DFT results

LDA run on (001) Ti₂AlO₅ surface in No. 63, film 14.5 angstroms in thickness (remark: doubtful: it includes the strain energy of another functional's geometry) finished: surface formation energy = 1.8 J m-2